## MgMnI4 in R-3m
r2SCAN+U+rVV10 results
energy above the convex hull: 0.0 meV/atom
mass per unit volume: 4.76 g cm⁻³
formation energy per atom including spin-orbit coupling: -1.017 eV per atom

## CuAg2BaF6 in P21/c
r2SCAN shifted to the HSE06 gap results
refractive index n (λ → ∞): 1.61
high-frequency dielectric constant: 2.59
refractive index at 589 nm: 1.63
zero-frequency electronic birefringence Δn(0): 0.039
refractive-index anisotropy at 589 nm: 0.044
Abbe coefficient: 46

## PdTi3N in Pm-3m
r²SCAN results
formation energy: -1.11 eV per atom

## NbPtAu in Cmcm
r²SCAN results
density of states at the Fermi level with spin-orbit coupling: 0.62 per eV per atom

## ZrTe2Br2 in C2/m
r2SCAN+rVV10 results
effective hole mass for density of states calculations: 2.8 m0
effective DOS N_v (T = 300 K): 1.2e+20 per cm³
energy separation between the two highest valence bands: 0.59 eV

## TiNiCuIn in F-43m
r²SCAN results
interband ε_2 at 3 eV: 18
interband ε_2 at 5 eV: 10

## ScZrPd3 in C2/m
r²SCAN results
unscreened plasma energy of the conduction electrons: 3.28 eV
lowest principal unscreened plasma frequency: 2.93 eV
first (lowest) plasmon energy: 10.44 eV
percentage of solar radiation absorbed by an opaque slab: 48 %
visible light transmission (VLT) through a 10 nm film: 35 %
hyperbolic spectral bandwidth Δ(ħω): 0.00 eV

## Hf4N3 in C2/m
r²SCAN results
N_5d(E_F) of Hf in states/(eV·Hf atom): 0.50
N_2p(E_F) of N in states/(eV·N atom): 0.13